Calculated properties

With PBE0, we obtain for Hf-site Sr next to Hf-site Ta (SrHf–TaHf) in HfZrO4 (Pc, monoclinic) (an ordered alloy) a pairing energy (energy released on pairing) for (Sr_Hf-Ta_Hf)^{-} formed from Sr_Hf^{2-} + Ta_Hf^{+} of 0.47 eV, a pairing energy (energy released on pairing) for (Sr_Hf-Ta_Hf)^{2-} formed from Sr_Hf^{2-} + Ta_Hf^{0} of 0.10 eV and a pairing energy (energy released on pairing) for (Sr_Hf-Ta_Hf)^{3-} formed from Sr_Hf^{2-} + Ta_Hf^{-} of -0.10 eV.

With r²SCAN+rVV10, we obtain for the (-111) facet of C2H12F6N2O6P2U2 (P-1, triclinic) (top layer H, then HF) a direction-averaged surface stress (tensile positive) of 0.4 N/m.

Calculations on the (010) surface of ZrTa2C3 (Immm) (ending in ZrTa2C3 over ZrTa2C3) with DFT (r2SCAN) yield a direction-averaged surface stress (tensile positive) of 3.5 N/m.

With DFT (r2SCAN), we obtain for the (100) facet of grossite CaAl4O7 (top layer O, then Al) a direction-averaged surface stress (tensile positive) of -2.7 N/m.